Simulation summary

Calculations on Nb2Ni2In (space group P4/mbm) with r2SCAN meta-GGA yield a magnetic moment per atom of 0.00 μ_B/atom.
With r2SCAN meta-GGA, we obtain for ScCrFeSi2 (space group Cmme) an energy of the lowest non-ferromagnetic order relative to the ferromagnetic state of -40 meV per magnetic atom.
With HSE06 hybrid DFT, we obtain for tetragonal CsAlF4 (cesium tetrafluoroaluminate) (space group I4_1/amd, No. 141) a calculated direct band gap of 9.02 eV, a ρ of 2.78 g/cm^3 and a formation energy ΔE_cp relative to the most competing phases of 41 meV per atom.
Calculations on cubic CaSc2O4 (calcium scandate) (space group Fd-3m, No. 227) (without spin polarization) with r2SCAN meta-GGA yield a ρ of 3.46 g/cm^3 and an atomization energy per atom of 6.74 eV/atom. Experiment gives CaSc2O4 (Pnma) a density of 3.89 g/cm³.
Calculations on trigonal MgBe2Sb2 (space group P-3m1, No. 164) with r2SCAN meta-GGA yield a magnetic moment per atom of 0.00 μ_B/atom.
With r2SCAN meta-GGA, we obtain for hexagonal LuYFe3Co (space group P6_3mc, No. 186) a volume per atom of 16.1 Å3/atom.
With r2SCAN meta-GGA, we obtain for tetragonal SrTcSbF (space group P4/nmm, No. 129) a ρ of 6.50 g/cm^3, a formation energy ΔE_cp relative to the most competing phases of 102 meV per atom, an atomization energy per atom of 4.66 eV/atom and a DOS at the Fermi level of 0.31 per eV per atom.
With r2SCAN+U, we obtain for monoclinic MnAsO4 (manganese(III) arsenate) (space group C2/c, No. 15) a ρ of 4.54 g/cm^3.